Calculated properties

r²SCAN gives substitutional C on the Si site near the SiO2/4H-SiC(11-20) interface (0.9 Å into the 4H-SiC from interface 1, at a site bonded to 3 C + 1 O) (remark: one site in one model; the same calculation in HSE06 missed its lab check) a (0/-1) charge transition level above the VBM of 4H-SiC of 2.48 eV.